monoclinic Ni2V2O7 (P21/c) / r2SCAN+rVV10 / ΔE_f: -2.1 eV atom⁻¹
rhombohedral NiMn2TiO6 (R-3) / r2SCAN+U / bulk modulus K: 191 GPa